Calculated properties

Crystal & Case & Functional & Remark & Mean length of the stretching bonds [Å] & Cartesian force constant between the bond's two atoms (along the bond) [eV/Å²] & Hydrogen-bond length from H to O [Å] \\
\hline
Q³ α-cristobalite SiO₂(101) surface (4.9 SiOH nm⁻²) & band of the O-H stretch of hydrogen-bonded OH bonded to Si (the higher in wavenumber of 2 such; one mode per cell) at the reacting site after the step O-H* + Hf(MeCp)2Me(OMe) → O-Hf(MeCp)2(OMe)* + CH4, 1.6 nm² cell & r2SCAN+rVV10 & the product may have lower forms & 0.975 & 43.0 & 1.88 \\